First-principles data

At the PBE level, Co2Cu [P2/m] shows an average DOS within approximately ±0.2 eV of the Fermi level of 1.119 states/eV per atom, a degree of spin polarisation around E_F of -71.11 % and a largest on-site spin moment of 1.742 Bohr magnetons.
At the LDA level, the (100) surface of RuCoNiSi6 [Imm2] (7.6 Å film) shows an average DOS within approximately ±0.2 eV of the Fermi level of 0.490 states/eV per atom.
According to PBE, Al4C2Si [R-3m] has an average DOS within approximately ±0.2 eV of the Fermi level of 0.234 states/eV per atom.
According to r2SCAN, RuNiSi4 [No. 123] has an average DOS within approximately ±0.2 eV of the Fermi level of 0.359 states/eV per atom.
At the LDA level, VSe2 [No. 164] shows an average DOS within approximately ±0.2 eV of the Fermi level of 0.798 states/eV per atom, a mean Fermi velocity ⟨v_F⟩ of 3.065 10⁵ m/s and a largest on-site spin moment of 0.002 Bohr magnetons.
At the WC level, ZrTiN2 [P4/mmm] shows an average DOS within approximately ±0.2 eV of the Fermi level of 0.402 states/eV per atom and a mean Fermi velocity ⟨v_F⟩ of 7.559 10⁵ m/s.
According to PBEsol, a (0001) film of Ni (about 12 Å thick) has an average DOS within approximately ±0.2 eV of the Fermi level of 2.008 states/eV per atom, a degree of spin polarisation around E_F of -83.06 % and a largest on-site spin moment of 0.665 Bohr magnetons.
At the r2SCAN level, the (100) facet of VRuN [No. 119] (film thickness 4.0 Å) shows an average DOS within approximately ±0.2 eV of the Fermi level of 0.839 states/eV per atom.